First-principles data

| formula | symmetry | theory | result |
|---|---|---|---|
| Ni3Cu2Al | P-3m1 | GGA-PBEsol | resistivity times mean free path 12.5 10⁻¹⁶ Ω m²; resistivity times mean free path, along the best axis 12.0 10⁻¹⁶ Ω m²; resistivity times mean free path, along the worst axis 13.5 10⁻¹⁶ Ω m²; spin polarisation of the current, negative for the minority spin 0.00 % |
| CsCl-type CaPd | - | r²SCAN | shear modulus 23 GPa; Young's modulus 61 GPa |